Simulation summary

When a Cl atom (in BCl2; bonded to B, and to W of the surface) of the adsorbed product of the step BCl3 → BCl2* + Cl* on W(110) (clean surface) (adsorption density 0.88 nm⁻²) is calculated with r²SCAN+rVV10 (remark: the product may have lower forms), the r(Cl-B) is 1.86 Å, the adsorbate–substrate bond distance d(Cl–W) is 2.68 Å and the z coordinate relative to the highest non-hydrogen atom of the slab without adsorbate is 2.7 Å.